Crystal & System & Functional & Remark & Stable charge q between the valence and conduction band edges of a-InGaZn$_4$O$_7$ [e] \\
\hline
O vacancy near the amorphous Al$_2$O$_3$/amorphous InGaZn$_4$O$_7$ interface & d$_{int}$ = 0.4 Å (in a-Al$_2$O$_3$, from interface #2) & TASK & one site in one model; shallow levels aren't counted; the defect moves or rebonds away from this site; a lower state of another sort isn't counted; a lower structure may be missing & 2 \\